Calculated properties

Calculations on Sc in place of one N atom 2.1 Å below the TiN(100) surface (Sc relaxes off the site) with BEEF-vdW on rescaled rev-vdW-DF2 geometries (remark: the same calculation in rev-vdW-DF2 missed its lab check on pure metals; run without spin, though it may be magnetic; metastable, as a structure with a displaced host atom lies over 1 eV lower) yield a substitution energy of Sc for N, Sc from solid Sc, N returned to gaseous NH$_{3}$ minus 3/2 H$_{2}$ of 9.92 eV and an energy of segregation from the corresponding site 4.3 Å deep to this site (negative if favorable) of 0.38 eV.
Calculations on Au_Cu substitutional defect in amorphous Cu$_{50}$Zr$_{50}$ (mean of the per-site values) with PBEsol on r2SCAN geometries (remark: not checked against measurements; a learned potential made the glass) yield a substitutional defect formation energy (bulk Au and bulk Cu reservoirs) of -0.67 eV.